crystal & symmetry & system & method & remark & result \\
\hline
molybdenite (MoS2) & P6_3/mmc, hexagonal & C_S–Ti_Mo, 2H polytype, at the measured lattice, charge -1, Cs symmetry, local vibrational mode: the 2nd highest of 3 & DFT-HSE06 & - & mode frequency (harmonic) 631 cm⁻¹ \\
(La, Na) co-doped Ruddlesden-Popper Sr3Ti2O7 (1 La and 1 Na on Sr sites per 2 formula units) & - & lowest arrangement found, stress-free, space group P1, the ideal Ruddlesden-Popper cell's axes a ≤ b & DFT (LDA) & not checked against measurements; includes local shifts around the defects & average Ti polar off-centering along a 0.004 angstrom; mean Ti polar displacement along the b axis 0.009 angstrom; mean Ti polar displacement along the c axis 0.057 angstrom \\
gas-phase ion-pair formation e⁻ + ZnEt(iPr) → ZnEt⁻ + iPr⁺ + e⁻ & - & - & PBE0-D3(BJ)//ωB97X-D3(BJ) & not checked against measurements & thermodynamic energy threshold E_thr at 0 K 9.10 eV \\
O vacancy near the interface of monoclinic HfO2(001) on amorphous SiO2 & - & 5.9 Å into the monoclinic HfO2 from interface 1, total charge +1, reaction: H in the O vacancy → the vacancy + H on a nearby anion & DFT-r2SCAN & one path at one site in one model; not checked against measurements & reaction energy (negative = exothermic) 2.93 eV \\
amorphous In-Ga-Zn oxide (In:Ga:Zn = 1:1:4) & - & Zn atom (bonded to 4 O; 3.51 Å from the defect) at an O vacancy holding two H (charge +2; as one H on metal and a hydroxyl; the missing O was bonded to 1 In and 3 Zn; nearest metals Zn at 1.9 Å, Zn at 2.0 Å, Zn at 2.4 Å, In at 2.6 Å and Ga at 3.1 Å) & DFT-r2SCAN & not checked against measurements; a learned potential made the glass; without the cell's charged background, about 0.2 eV higher per unit of positive charge; with the core hole its sign may differ & Zn 1s binding energy shift without final-state effects, relative to the Zn average in the defect-free film 0.50 eV; defect-induced initial-state shift in the Zn 1s binding energy of the same atom -0.07 eV \\
P21/c HfO2 with 3.12% of the cations replaced by Si & - & σ = 0, single SQS configuration, Hf31SiO64 & r2SCAN+rVV10 & - & Bader charge of Si (average) 3.28 e; Bader charge of Hf (average) 2.72 e; Bader charge of O (average) -1.37 e \\
isolated neutral C–K atom pair & - & lowest potential curve found, separated-atom asymptote set to zero & scalar-relativistic r2SCAN & not checked against measurements & interatomic potential at 0.1 Å 8558.4 eV; interatomic potential at 0.125 Å 6024.1 eV; interatomic potential at 0.15 Å 4464.1 eV; interatomic potential at 0.2 Å 2681.7 eV; interatomic potential at 0.25 Å 1713.4 eV; interatomic potential at 0.3 Å 1140.9 eV \\
gas-phase reaction PtF3 → PtF2 + F & - & - & CCSD(T)//PBE0-D3(BJ) & not checked against measurements; spin-orbit coupling is treated only roughly & molar reaction enthalpy at 298 K 206.5 kJ/mol \\